Calculated properties

Sb in place of one Si atom 4.4 Å below the Si-terminated C54-TiSi2(111) surface, axes a < b < c
functional: RPBE on rescaled rev-vdW-DF2 geometries
remark: the same calculation in rev-vdW-DF2 missed its lab check on pure metals; the clean surface is partly reconstructed
Sb-on-Si defect formation energy E$_f$ (chemical potentials: gas-phase SbH$_3$ − 3/2 H$_2$ for Sb, elemental solid for Si): 0.25 eV

cubic niobium metal (Im$\bar{3}$m, no. 229), phosphorus substitutional
functional: RPBE + defect scattering theory
dρ_0/dc (c → 0): 5.12 μΩ cm per at.%

Pd + Re system (two neutral atoms in free space), lowest-energy state found, with respect to the isolated atoms
functional: scalar-relativistic LDA
remark: not checked against measurements
interatomic potential energy U(r) at r = 0.9 Å: 398.2 eV
interatomic potential energy U(r) at r = 1 Å: 239.1 eV

(Mg, Si) co-doped layered hexagonal AlN with 8.33% Mg and 8.33% Si on the cation sites, layers held flat, zero pressure, one Al$_{40}$Mg$_4$Si$_4$N$_{48}$ SQS
functional: r2SCAN+rVV10
remark: not checked against measurements
ΔE vs. wurtzite (B4): 211.7 meV per formula unit

polar orthorhombic (Pca21) HfO$_2$ with Sr on 3.12% of the cation sites and compensating vacancies on 1.56% of the O sites, (111) film, +3% biaxial strain, Hf$_{31}$SrO$_{63}$ SQS cell, single domain, axis 1 = long axis, axis 3 ∥ P (fluorite reference)
functional: r2SCAN+rVV10
remark: not checked against measurements; functionals disagree widely
piezoelectric tensor element e33: -1.76 C/m2

the reaction Si3H8* → SiH3SiHSiH3* + H* on Ni/Si-terminated NiSi(111) precovered with 2.6 Si per nm², 1.16 nm² cell
functional: rev-vdW-DF2
remark: not checked against measurements
reaction energy E$_{rxn}$, non-interacting separate adsorbates: -0.84 eV

amorphous MoO$_3$ with 4.1 OH/nm² (model of the native oxide on Mo), reaction [C4H9S]* + MoCl5 → Cl* + [C4H9S]MoCl4 at a full inhibitor layer of butanethiol (bound by BuSH + OH* → C4H9S* + H2O; 4.1 per nm²), less one molecule per cell,, in-plane cell area 1.46 nm², pressure of the gas 10 Pa
functional: transition-state theory on rev-vdW-DF2//r2SCAN+rVV10
remark: not checked against measurements; a structure isn't fully relaxed; one patch of a glass that a learned potential made; other bonds change too; with estimated vibrations
log10 of net reaction events per site per second at 250 °C, disregarding competing reactions: -0.8
log10 of net reaction events per site per second at 400 °C, disregarding competing reactions: -0.8
log10 of net reaction events per site per second at 550 °C, disregarding competing reactions: -0.8

the reaction CH3C(O)CHCHC(CC)CC* + O* → CH2C(O)CHCHC(CC)CC* + OH* on Ru(10-11)
functional: r2SCAN+rVV10//rev-vdW-DF2
remark: not checked against measurements
reaction energy E$_{rxn}$, non-interacting separate adsorbates: -0.05 eV

adsorbate-free Cu(111) surface, ordered monolayer of the sulfonic acid C18H38O3S (R-SO3H → RSO3* + ½ H2, R = octadecyl), 4.55 molecules per square nanometre, with 1 in the computational cell
functional: optB88-vdW on rev-vdW-DF2 geometries
remark: not checked against measurements
energy of reaction per attached molecule starting from the unfunctionalised substrate and the gas (negative if downhill): -3.21 eV

amorphous Ga-Zn-O with Ga:Zn = 1:2, Zn atom (bonded to 6 O; to 5 O without the defect; 3.70 Å from the defect) at interstitial H (charge -1; as H on metal; nearest metals Zn at 1.6 Å, Zn at 1.8 Å, Zn at 2.8 Å, Zn at 3.2 Å and Ga at 3.3 Å)
functional: r²SCAN
remark: not checked against measurements; a learned potential made the glass; usually not the lowest form at this charge; includes a lasting rearrangement of the glass; without the cell's charged background, about 0.2 eV higher per unit of positive charge; with the core hole its sign may differ
ΔE$_B$(Zn 1s, initial state) with respect to the pristine-film Zn average: -0.07 eV
initial-state contribution to the Zn 1s binding energy shift, referenced to the same atom with no defect present: -0.39 eV

(001)-oriented polar orthorhombic Hf$_{0.5}$Zr$_{0.5}$O$_2$ (space group Pca2_1) between short-circuited (111)-oriented rhodium electrodes, 8-cation-layer ordered-alloy film, fcc Rh coherently strained to it, single domain, atomically abrupt interfaces, cubic fluorite as the polarization reference, P pointing from layer 1 to the last layer
functional: r2SCAN+rVV10
remark: not checked against measurements; the electrode is strained by up to 5.4%
out-of-plane polar displacement of cations relative to anions in cation layer 2: 0.30 Å
out-of-plane polar displacement of cations relative to anions in cation layer 3: 0.31 Å
out-of-plane polar displacement of cations relative to anions in cation layer 4: 0.31 Å
out-of-plane polar displacement of cations relative to anions in cation layer 5: 0.32 Å
out-of-plane polar displacement of cations relative to anions in cation layer 6: 0.32 Å
out-of-plane polar displacement of cations relative to anions in cation layer 7: 0.34 Å

Si(001)-(2×1) with all other surface sites capped by Br, reaction Si2H6(g) → Si2H5* + H* (dissociative adsorption) at the two atoms of one dimer (bare Si and bare Si), 2.36 nm² surface cell
functional: r2SCAN+rVV10
remark: not checked against measurements
adsorption energy before reaction (negative if bound): -0.60 eV
reaction energy relative to the separated reactants: -2.45 eV

InGaZnO$_4$ (space group R3m) with 4% Al substitution on the Ga sublattice (4.9×10²⁰ cm⁻³), crystalline, Ga and Zn in distinct layers, ordered neutral dopants, lattice constants fixed at pristine r2SCAN values, SOC neglected
functional: TASK on r2SCAN geometries
remark: not checked against measurements
dopant scattering strength for electrons 0.80 eV from the band edge at scattering vector 0.50 Å⁻¹, as rms matrix element times cell volume: 39 eV Å³

rhombohedral indium gallium zinc oxide (R3m, no. 160), oxygen vacancies, ordered model, O site with 1 Ga and 3 In neighbors, q = +2, defect density 1e20 cm⁻³, without phonon-carrier scattering, isotropic average
functional: r2SCAN + T-matrix and Boltzmann transport
remark: this method missed its lab check on dopants that give free carriers; the defect's scattering is probably a little low; the real, disordered material conducts heat much less well; a lower structure may have been missed; this charge state may not be the stable one
phononic thermal conductivity k$_{ph}$ at 200 K: 33.5 W/m·K
phononic thermal conductivity k$_{ph}$ at 400 K: 15.0 W/m·K
phononic thermal conductivity k$_{ph}$ at 600 K: 9.87 W/m·K

tetragonal Al$_4$Ca (I4/mmm, no. 139)
functional: r²SCAN
remark: not checked against measurements
a-axis Drude plasma energy squared: 28.2 eV²
squared Drude plasma frequency (ħω_p)² along c: 9.06 eV²

tetragonal PdTeI (P4$_2$/mmc, no. 131), r2SCAN-optimized geometry
functional: LAK + Boltzmann transport with a constant mean free path
remark: the same calculation in r2SCAN missed its lab check; without dispersion, so weakly bound layers or chains may lie too far apart; so anisotropic that a polycrystal's value can lie far from the mean; numerically unsure, as it hardly conducts in one direction
ordinary Hall effect (OHE) coefficient in a weak a-axis magnetic field at 295 K (negative for electrons): -4.89 ×10⁻¹⁰ m³/C
normal Hall coefficient at 295 K in a weak magnetic field parallel to c (negative for n-type conduction): -214 ×10⁻¹⁰ m³/C
direction-averaged ordinary low-field Hall coefficient R$_H$ at 295 K (negative for electrons): -74.5 ×10⁻¹⁰ m³/C

aqueous [Ni(NH3)3(H2O)3]²⁺, octahedral, triplet
functional: ωB97M-V/SMD//B3LYP-D4 with no outer waters
intrinsic atomic orbital (IAO) charge of the Ni atom: 1.35 e
average net charge per ammonia ligand from IAO population analysis: 0.14 e
mean IAO charge of the aqua ligands: 0.08 e
intrinsic atomic orbital (IAO) charge of the most positive hydrogen: 0.429 e
unpaired spin population on the Ni atom: 1.74

non-crystalline SiO$_2$ with 4.1 surface OH groups per square nanometer, reaction O-[C3H9Si]* + AlMe3 → O-AlMe2* + [C3H9Si]Me (AlMe3 = trimethylaluminium) at a full inhibitor layer of (dimethylamino)trimethylsilane (bound by SiMe3(NMe2) + H* → SiC3H9* + C2H7N; 2.8 per nm²), 1.45 nm² supercell
functional: HSE06-D3(BJ)//r2SCAN+rVV10
remark: not checked against measurements; one patch of a glass that a learned potential made; the slab has a lower form
E$_{TS}$ − E(separated reactants): 1.19 eV
E$_a$ from the adsorbed state: 1.81 eV
reaction energy from the separated reactants to the adsorbed products: -0.93 eV
ΔE, separated reactants → separated products: -0.59 eV

clean m-HfO$_2$($\bar{1}$11), C atom (in C2H6N; bonded to 3 H and N; C-N 1.45 Å) of reacted SiMe2(NMe2)2 (split into C4H12NSi (on Hf and O) and C2H6N (on Hf)), at a coverage of 0.76/nm²
functional: PBEsol ΔSCF on r2SCAN+rVV10 geometries
remark: not checked against measurements; other products may be lower
C 1s core-level binding energy minus that of C bonded to 3 H and one N in SiMe2(NMe2)2(g): -0.58 eV

Si vacancy near the interface of SiO2 on 4H-SiC(11-20), interface 2, 5.3 Å deep in SiC (4H polytype), site with C coordination number 4
functional: HISS
remark: one site in one model; the same calculation in HSE06 missed its lab check
trap energy E$_T$ − E$_V$ for the -1/-2 transition, with E$_V$ of 4H-SiC: 2.83 eV
trap energy E$_T$ − E$_V$ for the -2/-3 transition, with E$_V$ of 4H-SiC: 3.29 eV

gas-phase reaction Zr(OMe)4(OH2) → Zr(OMe)4 + H2O
functional: a collision-limit estimate on r2SCAN-D4//PBE0-D3(BJ)
remark: not checked against measurements
log₁₀ of the upper-bound high-pressure-limit rate coefficient in s⁻¹ at 200 °C: 11.9
log₁₀ of the upper-bound high-pressure-limit rate coefficient in s⁻¹ at 300 °C: 12.6
log₁₀ of the upper-bound high-pressure-limit rate coefficient in s⁻¹ at 400 °C: 13.1

aqueous conversion of [Zn(NO2)(H2O)4]⁺ (octahedral, singlet, ligand bound by 2 O) to [Zn(NO2)(H2O)5]⁺ (octahedral, singlet, ligand bound by 1 N), balanced by liquid water; ligand, in any protonation state: nitrite
functional: ωB97M-V/SMD//B3LYP-D4 with 12 explicit outer waters and a learned potential's vibrations
remark: not checked against measurements; unsure by about 10 kJ/mol
Gibbs energy change under standard-state conditions at 25 °C: 19.0 kJ mol⁻¹

180° domain wall on (100) in polar orthorhombic (Pca21) Hf$_{0.5}$Zr$_{0.5}$O$_2$, with the tetragonal pattern kept and the polar layers in register, cations ordered in planes that alternate along a
functional: r2SCAN+rVV10
remark: not checked against measurements
calculated E$_{gap}$ (of a single domain, on the supercell's k-mesh): 4.61 eV
calculated E$_{gap}$ (with the walls, on the supercell's k-mesh): 4.48 eV
ΔE$_{VBM}$ relative to a single domain: 0.04 eV
CBM shift with respect to the single domain: -0.09 eV

CHCHCHCC* → CCHCHCC* + H* on the Mo/N-terminated β-Mo$_2$N(001) surface
functional: rev-vdW-DF2
remark: this method missed its lab check
energy barrier for the surface reaction from the adsorbed initial state: 0.97 eV

the aqueous oxidation of the In-P bond of InCl2(H2O)-PH2 (a cluster model of InP) by H2O2, 3 further explicit waters, etchant at 1 mol/L, multistep oxidation
functional: ωB97M-V/C-PCM//B3LYP-D4
remark: this method missed its lab check; probably too high, as this functional overestimates saddles with a long O-O bond; includes the metal's uptake of water; the metal may hold too few waters
Gibbs energy of the third transition state relative to the separated reactants (P-O forms, In-P breaks and O-O breaks, 25 °C): 93.4 kJ/mol

amorphous oxide with a metal composition of In:Ga:Zn = 3:1:2, O atom (of those within 4 Å) whose 1s level changes most at an O vacancy (charge +2)
functional: LAK ΔSCF on r2SCAN geometries
remark: not checked against measurements; a learned potential made the glass; without the cell's charged background, about 0.2 eV higher per unit of positive charge; some sites include a lasting rearrangement of the glass
mean O 1s core-level binding-energy shift over 21 sites (relative to the O mean in the defect-free film): 0.40 eV
E$_b$(O 1s, lowest of 21 sites) − E$_b$(O 1s, defect-free film mean): -0.46 eV
O 1s core-level binding energy shift relative to the O average in the defect-free film (maximum over 21 sites): 1.23 eV
ΔE$_B$(O 1s) relative to the O average in the defect-free film (mean of the 3 sites coordinated to 2 In, 1 Ga and 1 Zn): 0.48 eV
average O 1s BE shift for the 3 sites with 2 In and 2 Zn nearest neighbors (vs. the O mean in the defect-free film): 0.53 eV
ΔE$_B$(O 1s) relative to the O average in the defect-free film (mean of the 3 sites coordinated to 3 In): -0.14 eV

bulk GaAs (F-43m) in which Sn substitutes for 6.25% of the Ga (N_Sn = 1.4×10²¹ cm⁻³), neutral dopants in a periodic supercell, undoped r2SCAN lattice parameters, without SOC
functional: LAK on r2SCAN geometries
remark: not checked against measurements
Fermi velocity relative to that of the undoped band, corrected for supercell zone folding: 0.98
unfolded spectral weight at the Fermi wave vector k$_F$: 83 %
relative Sn weight in the band's Fermi-surface states: 13 %
percentage contribution of the replaced atom to the undoped band at the Fermi level: 3.9 %

cubic cobalt disilicide (Fm$\bar{3}$m, no. 225), random distribution of B on the Si sublattice, defect-to-lattice-site ratio 12.1:100, corresponding to 18% of the silicon positions
functional: GGA-PBEsol
remark: many defects may have changed form on relaxing
Fermi-level DOS per atom: 0.32 states/(eV atom)

amorphous Ga-Zn-O with Ga:Zn = 1:5, Zn atom (with a share of the trapped electrons; neighbours O at 1.92 and 2.00 Å; nearest metal Ga at 2.34 Å; 4.21 Å from the defect) at an O vacancy holding one H (charge -1; as H on metal; the missing O was bonded to 2 Ga and 1 Zn; nearest metals Ga at 1.7 Å, Zn at 1.8 Å, Ga at 2.5 Å, Zn at 3.1 Å and Zn at 3.3 Å)
functional: r2SCAN ΔSCF
remark: not checked against measurements; a learned potential made the glass; metals trap two of the electrons, and in HSE06 such forms are almost never as stable as charge +1; without the cell's charged background, about 0.2 eV higher per unit of positive charge
ΔBE(Zn 2p) relative to the Zn mean in the defect-free film: 0.61 eV

O at the coincidence-site interface joining Rh(111) to TiN(001), 1.00 nm² of interface per solute atom, surface cell ratio 16:11, relative rotation 4.3°, residual TiN strain 2.4% / -0.8%
functional: r²SCAN
remark: not checked against measurements; an idealized interface, with no sites tried inside the TiN; the host has moments that may be an artifact
E$_{seg}$,FS (interstitial site in bulk Rh, solute on the Rh fracture surface, negative if favourable): -3.23 eV

a shorted capacitor of wurtzite Al0.67Sc0.33N (0001) between Al-ended RhAl(001) electrodes, 8 cation planes thick, ordered alloy with zigzag chains of the rarer cation, CsCl-type RhAl strained to fit the film, abrupt single-domain model
functional: r2SCAN+rVV10
remark: not checked against measurements; the electrode is strained by up to 5.3%
E$_⊥$ in the film (normal to the film plane, negative if opposing P): 6.4 MV/cm

gaseous Nb(SiH3)Cl4
functional: PBE0-D3(BJ)
R(Nb-Si), central atom-ligand: 2.636 Å
minimum Nb-Cl distance from the central atom to a ligand: 2.254 Å
longest Nb-Cl bond length, centre to ligand: 2.298 Å
intrinsic atomic orbital charge on the central Nb: 1.10 e
q$_{Bader}$(Nb), central atom: 1.99 e